Calculated properties

With r²SCAN, we obtain for Ti8IrAl2 [Immm] an electric field gradient (EFG) Vzz at iridium nuclei of 27.8 ×10²¹ V/m², a quadrupole asymmetry parameter for iridium of 0.34, an Ir quadrupolar coupling magnitude of 549 MHz and a highest ν_NQR(Ir) of 280 MHz.

Calculations on a randomly substituted solid solution of SrZr₀.₃₇₅Hf₀.₆₂₅O₃ [Pnma, orthorhombic] with HSE yield a calculated band gap bowing parameter of 0.25 eV.

Calculations on T-CuLa₂O₄ [I4/mmm, tetragonal] with r²SCAN yield a paramagnetic Curie–Weiss temperature of -242 K.

Calculations on Na₃GdF₇ (sodium gadolinium fluoride) [P1, triclinic] with r²SCAN yield a F–F nearest-neighbor distance of 2.03 Å, a closest Gd–F contact distance of 2.20 Å and a closest Na–F contact distance of 2.23 Å.

With r2SCAN with spin–orbit coupling, we obtain for ZnGdPO [R3̄m, rhombohedral] an anisotropy constant K of 0.067 MJ/m³ and a magnetocrystalline energy of 0.028 meV per magnetic atom.

With HSE, we obtain for the complex formed by a Ga-site vacancy and a Be-for-Ga substitution (V(Ga)–Be(Ga)) in GaSb (gallium antimonide) (remark: Be_Ga–v_Ga can rearrange into a lower defect; another spin is within 0.1 eV) a net magnetic moment of the defect with charge -2 of 2 Bohr magnetons.

Calculations on V3Cr2Ga [P4/mmm] with r2SCAN with spin–orbit coupling yield an anisotropy constant K of -0.41 MJ/m³ and a magnetocrystalline energy of -0.041 meV per magnetic atom.

With r2SCAN with HSE06 band edges, we obtain for Pd on Ta's site in B-Ta2O5 [C2/c] a (3-/2-) defect level above the top of the valence band of 3.10 eV, a (3-/2-) defect level below the bottom of the conduction band of 1.60 eV, a (4-/3-) defect level above the top of the valence band of 4.51 eV and a (4-/3-) defect level below the bottom of the conduction band of 0.19 eV.